Simulation summary

crystal	space group	case	functional	remark	result
Lu3O4Br	P4/mmm	-	PBEsol	without LO-TO splitting	maximum zone-center phonon frequency (no LO-TO splitting) 568 cm-1
Cs2IrCl4IBr	I4mm	-	revTPSS	-	density of states N(E) averaged over approximately EF ± 0.2 eV 0.773 states/eV per atom; spin polarisation in the vicinity of the Fermi level -81.21 %
delafossite AgGaO2	R-3m	under uniaxial strain of +1.6% in the [0001] direction, other dimensions fixed	HSE06+BSE	-	BSE refractive index at 589 nm 2.535
TaW3Mo4Ru4Pt4	Immm	-	r²SCAN+SOC	-	density of states N(E) averaged over approximately EF ± 0.4 eV 0.591 states/eV per atom